Simulation summary

Within PBEsol ΔSCF on HSE06 geometries, a Hf atom (bonded to 1 H at 1.83 Å and 6 O at 2.05 to 2.38 Å; bonded to the added H; 0.1 Å into the amorphous SiO2 from the interface) at interstitial H (charge -1; 1.8 Å into the amorphous SiO2 from the interface) in a stack of amorphous HfO2 on amorphous SiO2 (remark: atoms' shifts narrowly missed their lab check; one small model of the interface; the frozen core made Hf's shifts 21% too large in test molecules; includes this model's interface dipole) is found to have a Hf 4f binding energy shift relative to the average inside the defect-free amorphous HfO₂ of -0.16 eV, a Hf 4f binding energy shift due to initial-state effects, relative to the line averaged over the interior of the amorphous HfO₂ before the defect is introduced of -0.31 eV and a core-hole relaxation contribution to the Hf 4f chemical shift vs. the defect-free a-HfO₂ interior average of 0.15 eV.
Within PBEsol ΔSCF on r²SCAN geometries, C on O's site next to W on Hf's site in HfZrO4 in Pc (polar orthorhombic phase, Hf and Zr in alternate (001) planes, charge 0, on the O site with 2 Hf at 2.04 to 2.13 Å and 1 Zr at 2.17 Å, atom: Hf with 6 O at 2.04 to 2.24 Å and 1 C at 2.28 Å, 2.3 Å from the defect) (remark: such values missed their lab check, which had only other elements; the frozen core may make Hf's shifts 10 to 20% too large) is found to have a Hf 4f BE shift vs. pristine crystal of -0.24 eV.